TASK on r²SCAN geometries predicts that SiC (polytype 3C, space group F-43m, dopant O, Si-site dopant occupancy 6.25%, concentration 3.0×10²¹ cm⁻³) (periodic neutral dopants on C$_{2v}$ sites, pristine r2SCAN cell, no SOC) (remark: not checked against measurements) has a computed VBM-referenced mean energy of the in-gap impurity band (IB) for minority spin of 1.87 eV, a computed bottom of the in-gap minority-spin impurity band, measured from the valence band maximum of 1.56 eV, a computed highest energy of the dopant-induced gap band in the minority spin channel with respect to the VBM of 2.06 eV, an in-gap impurity band (IB) occupancy for minority spin of 0.0 %, a projection of the spin-down (minority) in-gap impurity band onto the O atom of 9 % and a weight of the minority-spin in-gap impurity band on the neighbors of O of 46 %. r²SCAN on r²SCAN+rVV10 geometries predicts that 2H-MoTe$_{2}$ (P63/mmc) with 6.25% of the Te atoms replaced by F (1.6×10²¹ cm⁻³) (3D bulk layered phase, charge-neutral ordered dopants, undoped r2SCAN+rVV10 cell, 3m dopant site, no spin-orbit) (remark: not checked against measurements; another form is close in energy, and other methods may prefer it) has a computed VBM-referenced mean energy of the in-gap impurity band (IB) for minority spin of 0.87 eV, a computed bottom of the in-gap minority-spin impurity band, measured from the valence band maximum of 0.40 eV, a computed highest energy of the dopant-induced gap band in the minority spin channel with respect to the VBM of 1.41 eV, an in-gap impurity band (IB) occupancy for minority spin of 8 %, a projection of the spin-down (minority) in-gap impurity band onto the F atom of 1 % and a weight of the minority-spin in-gap impurity band on the neighbors of F of 65 %. LAK on r²SCAN geometries predicts that diamond (space group Fd-3m) doped with 0.781 at.% substitutional aluminum on carbon sites (1.4×10²¹ atoms/cm³) (periodic neutral impurities, r2SCAN lattice of the undoped host, spin-orbit coupling neglected) (remark: not checked against measurements; its carriers are neither clearly free nor bound; the valence band edge is ill-defined) has a computed VBM-referenced mean energy of the in-gap impurity band (IB) for minority spin of 0.34 eV, a computed bottom of the in-gap minority-spin impurity band, measured from the valence band maximum of 0.19 eV, a computed highest energy of the dopant-induced gap band in the minority spin channel with respect to the VBM of 0.57 eV, an in-gap impurity band (IB) occupancy for minority spin of 56 %, a projection of the spin-down (minority) in-gap impurity band onto the Al atom of 13 % and a weight of the minority-spin in-gap impurity band on the neighbors of Al of 33 %. TASK on r²SCAN geometries gives AlSb (F-43m) with Si on 1.56% of the Al sites (2.7×10²⁰ cm⁻³) (periodic array of neutral dopants, at the undoped r2SCAN+rVV10 lattice, no spin-orbit coupling) (remark: not checked against measurements) a computed VBM-referenced mean energy of the in-gap impurity band (IB) for minority spin of 2.03 eV, a computed bottom of the in-gap minority-spin impurity band, measured from the valence band maximum of 1.78 eV, a computed highest energy of the dopant-induced gap band in the minority spin channel with respect to the VBM of 2.11 eV, an in-gap impurity band (IB) occupancy for minority spin of 9 %, a projection of the spin-down (minority) in-gap impurity band onto the Si atom of 18 % and a weight of the minority-spin in-gap impurity band on the neighbors of Si of 41 %. TASK on r²SCAN geometries predicts that C-substituted AlSb (F-43m, 3.12% C occupancy on the Al site, 5.4×10²⁰ cm⁻³) (neutral dopants in a periodic supercell, lattice constants fixed at the undoped r2SCAN+rVV10 values, without SOC) (remark: not checked against measurements) has a computed VBM-referenced mean energy of the in-gap impurity band (IB) for minority spin of 1.08 eV, a computed bottom of the in-gap minority-spin impurity band, measured from the valence band maximum of 0.75 eV, a computed highest energy of the dopant-induced gap band in the minority spin channel with respect to the VBM of 1.16 eV, an in-gap impurity band (IB) occupancy for minority spin of 8 %, a projection of the spin-down (minority) in-gap impurity band onto the C atom of 17 % and a weight of the minority-spin in-gap impurity band on the neighbors of C of 50 %. TASK on r²SCAN geometries gives F-43m AlAs with [Ge_Al] = 1.4×10²¹ cm⁻³ (6.25% of Al sites) (periodic neutral impurities, r2SCAN lattice of the undoped host, spin-orbit coupling neglected) (remark: not checked against measurements) a computed VBM-referenced mean energy of the in-gap impurity band (IB) for minority spin of 2.39 eV, a computed bottom of the in-gap minority-spin impurity band, measured from the valence band maximum of 2.16 eV, a computed highest energy of the dopant-induced gap band in the minority spin channel with respect to the VBM of 2.49 eV, an in-gap impurity band (IB) occupancy for minority spin of 2 %, a projection of the spin-down (minority) in-gap impurity band onto the Ge atom of 32 % and a weight of the minority-spin in-gap impurity band on the neighbors of Ge of 44 %. LAK on r²SCAN+rVV10 geometries gives HfS$_{2}$ (P-3m1) with 4.17% V substitution for Hf (6.2×10²⁰ cm⁻³) (layered bulk, periodic dopants (q = 0), undoped r2SCAN+rVV10 cell, w/o SOC) (remark: not checked against measurements) a computed VBM-referenced mean energy of the in-gap impurity band (IB) for minority spin of 1.46 eV, a computed bottom of the in-gap minority-spin impurity band, measured from the valence band maximum of 1.37 eV, a computed highest energy of the dopant-induced gap band in the minority spin channel with respect to the VBM of 1.49 eV, an in-gap impurity band (IB) occupancy for minority spin of 0.0 %, a projection of the spin-down (minority) in-gap impurity band onto the V atom of 69 % and a weight of the minority-spin in-gap impurity band on the neighbors of V of 7 %. TASK on r²SCAN geometries gives the P6₃mc phase of GaN with 1.39% of its gallium atoms replaced by mercury (6.1×10²⁰ cm⁻³) (periodic neutral impurities, r2SCAN lattice of the undoped host, spin-orbit coupling neglected) (remark: not checked against measurements; its carriers are neither clearly free nor bound; the valence band edge is ill-defined) a computed VBM-referenced mean energy of the in-gap impurity band (IB) for minority spin of 0.15 eV, a computed bottom of the in-gap minority-spin impurity band, measured from the valence band maximum of 0.07 eV, a computed highest energy of the dopant-induced gap band in the minority spin channel with respect to the VBM of 0.24 eV, an in-gap impurity band (IB) occupancy for minority spin of 52 %, a projection of the spin-down (minority) in-gap impurity band onto the Hg atom of 13 % and a weight of the minority-spin in-gap impurity band on the neighbors of Hg of 37 %.